First-principles data

| Crystal | Space group | Theory | Result |
|---|---|---|---|
| Zn<sub>7</sub>Ti<sub>3</sub> | C2/m | r2SCAN meta-GGA | ρλ figure of merit along the worst transport axis 26.3 ×10⁻¹⁶ Ω m²; current spin polarization 6 % |
| V<sub>3</sub>MgO<sub>9</sub> | C2/c | r2SCAN+SOC | magnetic anisotropy constant K 0.0017 MJ/m³; E<sub>MAE</sub> 0.0011 meV per magnetic atom; magnetic polarization J (spin only) 0.06 T |